Calculated properties

When gaseous IrOCl4⁺ (rearranged, cation of: tetrachlorooxoiridium) is calculated with ωB97M-V//ωB97X-D3(BJ), the spin multiplicity of the ground state is 1.

When the etch step *MoOCl2 + *Cl → MoOCl3(g) (the Mo is an adatom, and takes Cl from the terrace) on Mo(110) with 0.9 Cl per nm² on its terrace (1.12 nm² cell) is calculated with r²SCAN+rVV10 (remark: not checked against measurements; a structure isn't fully relaxed; the open-shell product is less sure), the desorption energy of the gaseous product from its lowest adsorbed form found is 5.65 eV.

When trichloro(cyclopentadienyl)hafnium adsorbed on a full inhibitor layer of acetylacetone (enol) (bound by Hacac → C5H7O2* + ½ H2; 2.7 per nm²), less one molecule per cell, on bare W(110) (1.48 nm² cell) is calculated with transition-state theory on optB88-vdW//r²SCAN+rVV10 (remark: not checked against measurements; with estimated vibrations), the Arrhenius E_des for intact molecular desorption at 250 °C is 2.05 eV, the log10 of the molecular desorption rate constant in s⁻¹ at 150 °C is -5.8, the log10 of the molecular desorption rate constant in s⁻¹ at 250 °C is -1.1 and the log10 of the molecular desorption rate constant in s⁻¹ at 350 °C is 2.0.

We ran r²SCAN on ZrO2:Gd (6.25 cat%) in the monoclinic P21/c phase with compensating V_O on 1.56% of sites (clamped to the polar phase's (001) plane at +3% biaxial strain, in its own lowest orientation, one quasi-random Zr30Gd2O63 cell) (remark: not checked against measurements) and found that its average low-frequency dielectric constant at constant strain is 20.4, its static out-of-plane κ at fixed strain, long and twofold axes in the film plane is 22.1, its orientationally averaged ε_∞ is 4.76, its minimum principal value of the static relative permittivity tensor at fixed strain is 17.7, its intermediate principal static dielectric constant (strain-clamped) is 21.4 and its largest principal static dielectric constant at fixed strain is 22.2.

When the complex formed by Al substituting for Si and H in an interstitial position in 4H-SiC (No. 186) (4H polytype, charge -1, spin 1/2, on the quasi-cubic site of Si, about Cs symmetry, nucleus: Si with 4 C at 1.89 to 1.91 Å and 1 H at 2.02 Å, 2.02 Å from the atom with the most spin) is calculated with r²SCAN on HSE06 geometries (remark: this charge is never the stable one), the ∫(ρ↑ − ρ↓) dV over the atom's Voronoi cell is 0.013 electrons.

We ran HSE06 on r²SCAN geometries on an In atom (bonded to 6 O; 3.99 Å from the defect) at an O vacancy (charge 0; the missing O was bonded to 2 In and 2 Ga; nearest metals In at 2.0 Å, In at 2.0 Å, Ga at 2.1 Å, Ga at 2.5 Å and Ga at 3.1 Å) in amorphous In-Ga mixed oxide with a molar In-to-Ga ratio of 1:5 (remark: such values missed their lab check, which had only other elements; a learned potential made the glass) and found that its C_Q(¹¹⁵In) is -117 MHz.

When N on O's site in amorphous In-Ga oxide (In:Ga = 1:1) (at an O site originally bonded to Ga at 1.83 Å, In at 2.09 Å, In at 2.10 Å) is calculated with HSE06 (relaxed in HSE06) (remark: a learned potential made the glass; not checked against measurements, and a related check on crystals missed; the RPA puts such levels lower in energy; one site in one model; includes a lasting rearrangement of the glass), the (+/-) level's depth below the conduction band minimum is 1.17 eV.

We ran PBEsol on W on a lattice site in Cu (No. 225) (remark: this method missed its lab check) and found that its formation energy relative to the unstrained crystal at -1.5% hydrostatic volume strain is 94 meV, its formation energy relative to the unstrained crystal at +1.5% hydrostatic volume strain is -86 meV, its change in defect formation energy at -2% biaxial strain in the (111) plane is 152 meV, its change in defect formation energy at +2% biaxial strain in the (111) plane is -151 meV, its change in defect formation energy at -1% strain under uniaxial stress along [100] is 6 meV and its change in defect formation energy at +1% strain under uniaxial stress along [100] is -14 meV.

When BC(ads) on Ru(10-15) is calculated with optB88-vdW//rev-vdW-DF2 (remark: the same calculation in rev-vdW-DF2 missed its lab check), the formation energy relative to BH3(g), CH4(g) and H2(g) is -0.47 eV.

When GeH4 adsorbed on Si0.5Ge0.5(100)-(2×1) with the dangling bond of each dimer atom saturated by one H (1.22 nm² cell) is calculated with transition-state theory on HSE06-D3(BJ)//r²SCAN+rVV10 (remark: not checked against measurements; one random arrangement of the alloy), the log10 of the molecular desorption rate constant in s⁻¹ at 150 °C is 11.5, the log10 of the molecular desorption rate constant in s⁻¹ at 250 °C is 12.0, the log10 of the molecular desorption rate constant in s⁻¹ at 350 °C is 12.3 and the log10 of the molecular desorption rate constant in s⁻¹ at 450 °C is 12.5.

When N on O's site in beta-Ga2O3 (C2/m) (charge +2, spin 1/2, on the O site with 3 Ga at a mean 1.91 Å, about C1 symmetry, nucleus: O with 1 N at 1.35 Å and 1 Ga at 1.96 Å, 1.35 Å from the atom with the most spin) is calculated with HSE06, the ¹⁷O principal hyperfine coupling constant (smallest in magnitude) is 13.2 MHz, the ¹⁷O principal hyperfine coupling constant (middle by magnitude) is 16.2 MHz, the largest-magnitude principal value of the ¹⁷O hyperfine tensor is -116 MHz and the core-polarization contribution to the ¹⁷O isotropic hyperfine coupling constant is 35.5 MHz.

We ran rev-vdW-DF2 on *AlH(CH3) → *Al(CH3) + *H on RuAl(100) (Al-terminated) (remark: this method puts whole depositions too far uphill) and found that its Δ_rE for separately adsorbed species is 0.69 eV.